Crystal & Case & Theory & Remark & Result \\
\hline
amorphous In-Ga-Zn-O (In:Ga:Zn = 2:1:1) & hydroxyl's O at interstitial H (charge +1) & HSE06 on r2SCAN geometries & such values missed their lab check; a learned potential made the glass; some sites aren't minima in HSE06; some sites include a lasting rearrangement of the glass & average magnitude of C_Q = e²qQ/h for ¹⁷O across 33 sites 5.34 MHz; ¹⁷O C_Q magnitude (min of 33 sites) 2.94 MHz; maximum magnitude of the ¹⁷O quadrupolar coupling constant C_Q over 33 sites 7.54 MHz; 1σ variation over 33 sites in the unsigned ¹⁷O NMR quadrupolar coupling C_Q 1.07 MHz; mean magnitude of the ¹⁷O quadrupolar coupling constant C_Q over the 7 sites coordinated by 2 In and 1 Zn 5.17 MHz; size of the quadrupole coupling C_Q of ¹⁷O, mean over the 8 sites where it's bonded to 3 In 5.70 MHz \\
amorphous In-Ga-Zn oxide (In:Ga:Zn = 4:1:1) & O atom (of those within 4 Å) whose 1s level changes most at an O vacancy (charge 0) & LAK on r2SCAN geometries & such values missed their lab check; a learned potential made the glass; some sites may ionize in a larger cell; some sites aren't minima in HSE06; some sites include a lasting rearrangement of the glass & size of the quadrupole coupling C_Q of ¹⁷O, mean over the 3 sites where it's bonded to 3 In 4.47 MHz; mean magnitude of the ¹⁷O quadrupolar coupling constant C_Q over the 3 sites coordinated by 3 In and 1 Zn 2.77 MHz; size of the quadrupole coupling C_Q of ¹⁷O, mean over the 6 sites where it's bonded to 4 In 2.20 MHz \\
amorphous In-Zn oxide (In:Zn = 1:1) & O atom (of those within 4 Å) whose 1s level changes most at an O vacancy (charge 0) & r²SCAN & such values missed their lab check; a learned potential made the glass; some sites may ionize in a larger cell; some sites aren't minima in HSE06; some sites include a lasting rearrangement of the glass & average magnitude of C_Q = e²qQ/h for ¹⁷O across 25 sites 2.51 MHz; ¹⁷O C_Q magnitude (min of 25 sites) 1.14 MHz; maximum magnitude of the ¹⁷O quadrupolar coupling constant C_Q over 25 sites 5.20 MHz; 1σ variation over 25 sites in the unsigned ¹⁷O NMR quadrupolar coupling C_Q 0.84 MHz; mean magnitude of the ¹⁷O quadrupolar coupling constant C_Q over the 10 sites coordinated by 2 In and 2 Zn 2.62 MHz; mean magnitude of the ¹⁷O quadrupolar coupling constant C_Q over the 3 sites coordinated by 3 In and 1 Zn 1.69 MHz \\